{"compound": "TaMoS4", "space_group": "Pmma", "system": "sheet, 3 layers", "method": "r2SCAN+D3(BJ)", "density of states within about 0.2 eV of the Fermi level [states/eV per atom]": 0.412}
{"compound": "tetragonal MnCoS₂", "space_group": "P4̄m2", "system": "freestanding sheet, 2-layer-thick film", "method": "r2SCAN+D3(BJ)", "density of states within about 0.2 eV of the Fermi level [states/eV per atom]": 0.569}
{"compound": "hexagonal ScNiSn", "space_group": "P6̄2m", "system": "(101̄0) facet, film thickness 12.3 Å", "method": "HSE06", "density of states within about 0.2 eV of the Fermi level [states/eV per atom]": 0.480}
{"compound": "Mg5Ag4Zn", "space_group": "P4/mmm", "system": "(110) surface, 9.4 Å film", "method": "r²SCAN", "density of states within about 0.2 eV of the Fermi level [states/eV per atom]": 0.332}
{"compound": "V2Mo", "space_group": "I4/mmm", "system": "(110) surface, 8.5 Å film", "method": "PBEsol", "density of states within about 0.2 eV of the Fermi level [states/eV per atom]": 1.109}
{"compound": "monoclinic Ni₇Si₃", "space_group": "C2/m", "method": "PBEsol", "density of states within about 0.2 eV of the Fermi level [states/eV per atom]": 0.525}
{"compound": "monoclinic In₅Sn₂", "space_group": "C2/m", "system": "(001) facet, film thickness 7.4 Å", "method": "HSE06", "remark": "doubtful", "density of states within about 0.2 eV of the Fermi level [states/eV per atom]": 0.454}
{"compound": "HfNb₂Ge", "system": "(001)-oriented film, slab thickness of about 8 Å, surface indexed in the ordered cell", "method": "HSE12s", "density of states within about 0.2 eV of the Fermi level [states/eV per atom]": 0.754}
{"compound": "FePd5", "space_group": "Cmmm", "system": "(010) surface, 5.7 Å film", "method": "r²SCAN", "density of states within about 0.2 eV of the Fermi level [states/eV per atom]": 0.744, "spin polarisation near the Fermi level [%]": -35.07, "largest spin moment on one atom [μB]": 3.544}
{"compound": "tetragonal Zr₄PdAg", "space_group": "P4/mmm", "method": "vdW-DF", "density of states within about 0.2 eV of the Fermi level [states/eV per atom]": 0.519}
{"compound": "trigonal MgLaNi₂Ga₂", "space_group": "P3̄m1", "system": "(112̄0) facet, film thickness 6.3 Å", "method": "vdW-DF-C09", "density of states within about 0.2 eV of the Fermi level [states/eV per atom]": 0.836}
{"compound": "La2RuZn4", "space_group": "P4/nmm", "system": "(100) surface, 10.6 Å film", "method": "PBEsol", "density of states within about 0.2 eV of the Fermi level [states/eV per atom]": 0.560}
{"compound": "orthorhombic Ti₃SiC", "space_group": "Pnma", "system": "(001) facet, film thickness 11.8 Å", "method": "HSE06", "density of states within about 0.2 eV of the Fermi level [states/eV per atom]": 0.531}
{"compound": "tetragonal Mg₂PtSn", "space_group": "P4/mmm", "system": "(110) facet, film thickness 4.4 Å", "method": "HSE06", "remark": "doubtful", "density of states within about 0.2 eV of the Fermi level [states/eV per atom]": 0.190}
{"compound": "trigonal InSnSb", "space_group": "P3m1", "system": "(112̄0) facet, film thickness 8.6 Å", "method": "LDA", "remark": "doubtful", "density of states within about 0.2 eV of the Fermi level [states/eV per atom]": 0.338}
{"compound": "orthorhombic Nb₂W₂Mo", "space_group": "Fmm2", "method": "r2SCAN+SOC", "density of states within about 0.2 eV of the Fermi level [states/eV per atom]": 0.536}